Compound  Case  Theory  Remark  Result
otherwise clean InAs(110)  reaction C2H5* + H* → C2H6(g) (recombinative desorption) at two bonded surface atoms (In-C2H5 and As-H), 1.57 nm² cell  RPBE//r²SCAN+rVV10  r2SCAN+rVV10 missed its lab check on barriers  forward reaction barrier, E$_a$,fwd 1.42 eV; reverse reaction barrier relative to the adsorbed product state 2.23 eV
CH3CHOH adsorbed on Ir(111) precovered with 1.9 hfac per nm²  1.61 nm² cell, hfac: hexafluoroacetylacetonate  rev-vdW-DF2  this method missed its lab check on clean surfaces; the clean surface's cell may differ in width  coverage-induced change in adsorption energy from the clean surface (positive if weaker) -0.02 eV
the reaction N2H4* → 2 NH2* on Rh(211) precovered with 9.4 NH per nm²  1.07 nm² cell  optB88-vdW//rev-vdW-DF2  not checked against measurements  reaction energy relative to isolated adsorbed species, without coadsorbate interactions -1.36 eV
α-AlF3(01-12) at its fivefold site  ligand transfer F* + Si(CH3)3(NMe2) → NMe2* + SiF(CH3)3, which hands NMe2 to a top Al atom (originally bonded to 5 F), 1.92 nm² cell  RPBE//r²SCAN+rVV10  r2SCAN+rVV10 missed its lab check on barriers  E$_a$ from the adsorbed state 1.30 eV; relative energy of the transition state, with the separated reactants as zero 1.85 eV; activation energy of the reverse reaction, measured from the adsorbed products 0.74 eV
breaking of the Si-O bond in a cluster model of SiO$_2$, Si(OSiH$_3$)(OH)$_2$-OSiH$_3$, on reaction with HF$_2$⁻ in the aqueous phase  plus 4 explicit H2O, etchant conc. 1 M, proceeding associatively  LC-ωPBE-D3(BJ)/SMD//B3LYP-D4  this method missed its lab check  Gibbs free energy barrier at 25 °C (largest rise from the reactants or any preceding minimum) 51.9 kJ/mol; common logarithm of the transition-state theory (TST) rate per bond per second in 1 molar etchant at 25 °C 3.7
amorphous Ga-Zn oxide (Ga:Zn = 2:1)  Zn atom (bonded to 4 O; 3.06 Å from the defect) at interstitial H (charge +1; as a hydroxyl; nearest metals Zn at 2.4 Å, Ga at 2.4 Å, Ga at 2.5 Å, Zn at 2.6 Å and Ga at 2.7 Å)  HSE06 on r²SCAN geometries  such values missed their lab check; a learned potential made the glass  ⁶⁷Zn quadrupole coupling C_Q (eQV_zz/h) -10.0 MHz
t-phase (P42/nmc) HfO$_2$ with an uncompensated O-vacancy concentration of 3.12% of O sites  constrained to polar-phase (111) (ε$_{biaxial}$ = +2%), own most stable orientation, Hf$_{32}$O$_{62}$ per cell  HSE06 on r²SCAN+rVV10 geometries  not checked against measurements; the tetragonal cell is distorted, and is tetragonal only on average  highest occupied level relative to that of the polar Pca2_1 film, aligned at the anions 0.16 eV; ΔE$_C$ relative to the polar Pca21 film (aligned at the anions) 0.16 eV
Ca-substituted Pbca Hf$_{0.75}$Zr$_{0.25}$O$_2$ (antipolar orthorhombic), Ca/(all cations) = 6.25%, compensating O vacancy site fraction = 3.12%  zero external stress, random alloy modelled by one Hf$_{23}$Zr$_7$Ca$_2$O$_{62}$ SQS  r²SCAN+rVV10  not checked against measurements  shortest cell edge in the pseudocubic setting 5.001 angstrom; pseudocubic lattice parameter b$_{pc}$, with a$_{pc}$ ≤ b$_{pc}$ ≤ c$_{pc}$ 5.095 angstrom; longest pseudocubic lattice parameter 5.247 angstrom
aqueous equilibrium [Ge(HPO$_4$)(OH)$_3$]⁻ + H$_3$PO$_4$ ⇌ [Ge(H$_2$PO$_4$)$_2$(OH)$_3$]⁻  ligand, in any protonation state: phosphate  r²SCAN-D4/SMD//B3LYP-D4 with no outer waters  not checked against measurements, and ωB97M-V/SMD's mean absolute error on binding constants is 9.3 log units  decadic logarithm of K$_{eq}$ at 25 °C 4.3
OH-terminated amorphous SiO$_2$ (4.1 OH nm⁻²)  reaction O-H* + O-PO(OMe)2* → (O)2PO(OMe)* + MeOH (later ligand exchange; following O-H* + PO(OMe)3 → O-PO(OMe)2* + MeOH; the grafted P is bonded to one O of the surface), 1.45 nm² supercell  r²SCAN+rVV10  one patch of a glass that a learned potential made  ZPE correction to the forward activation energy -0.14 eV; ZPE change from reactants to separated products -0.06 eV
amorphous Ga-Zn-O with Ga:Zn = 1:2  Zn atom (bonded to 4 O; 2.39 Å from the defect) at interstitial H (charge -1; as a hydroxyl; nearest metals Zn at 2.3 Å, Zn at 2.4 Å, Zn at 2.4 Å, Zn at 2.7 Å and Ga at 2.9 Å)  HSE06 on r²SCAN geometries  such values missed their lab check; a learned potential made the glass; it may ionize in a larger cell; metals trap two of the electrons, and in HSE06 such forms are almost never as stable as charge +1; includes a lasting rearrangement of the glass  ⁶⁷Zn quadrupole coupling C_Q (eQV_zz/h) -25.8 MHz
sapphire (Al$_2$O$_3$)  C-Y pair ($\mathrm{C_{Al}}$–$\mathrm{Y_{Al}}$), charge +2, spin 1/2, about C1 symmetry, nucleus: Al with 5 O at 1.80 to 1.95 Å, 1.85 Å from the atom with the most spin  PBEsol on HSE06 geometries  the isotropic part lacks core polarization  ²⁷Al Fermi contact coupling A$_{iso}$ -12.4 MHz; b(²⁷Al) = (A$_∥$ − A$_{iso}$)/2 0.69 MHz
a-HfO$_2$ with an areal fluorine density of 6.7×10¹⁴ cm⁻²  ligand transfer F* + SiCl(CH3)3 → Cl* + SiF(CH3)3, which hands Cl to a top Hf atom (originally bonded to 5 F and 1 O), 1.19 nm² surface cell  ωB97M-V//r²SCAN+rVV10  not checked against measurements; one patch of a glass that a learned potential made; the surface is metastable, as it has a lower form  pre-reaction adsorption energy, negative for a bound state -0.88 eV; E$_{rxn}$, isolated reactants to isolated products -0.16 eV; final-state energy before desorption, relative to the separated reactants -0.91 eV; desorption energy of the product molecule 0.75 eV
GaN(11$\bar{2}$0) slab, otherwise clean  reaction N2H4(g) + H* → N2H3* + H2(g) (exchange with a surface group; the molecule's H atom bonds to the surface group's H atom, and the rest of the molecule stays on the surface) at a surface Ga atom, 1.14 nm² supercell  rev-vdW-DF2//r²SCAN+rVV10  not checked against measurements  activation energy E$_a$ measured from the adsorbed state 1.59 eV; energy of the activated complex with the isolated reactants taken as zero -0.29 eV; reverse barrier height measured from the adsorbed product state 0.51 eV
diffusion of the Si vacancy along the coincidence interface of B20 CoSi(001) with O-terminated α-quartz SiO2(0001)  coincidence-site match of 8:7 surface cells, θ = 0°, SiO$_2$ strain 2.9%, 1.8%  DFT (PBEsol)  the same calculation in r2SCAN missed its lab check; an idealized interface; the host has moments that may be an artifact; not relaxed in its magnetic state; the interface was relaxed in a higher electronic state  migration barrier along [100] 1.65 eV; migration barrier along [010] 2.17 eV; lowest activation energy for migration along the boundary minus that in the bulk 0.62 eV; migration barrier in the easiest direction minus the bulk's, plus the segregation energy -0.87 eV
protonolysis reaction TiHCl$_3$(g) + H$_2$(g) → TiH$_2$Cl$_2$(g) + HCl(g)  -  PBE0-D3(BJ)//ωB97X-D3(BJ)  the same calculation in ωB97M-V missed its lab check on transition metals' reaction enthalpies  Δ$_r$H(298 K) 185.2 kJ/mol